Simulation summary

compound; system; method; remark; energy relative to the polar phase [meV per 8-atom cell]
NbOFCl monolayer, NbOI2 structure type, alternately Cl- and F-bridged, dimerized across Cl; in a form with the cell's two metals shifted opposite ways, on its own relaxed lattice; DFT (PBEsol); not checked against measurements; -15.14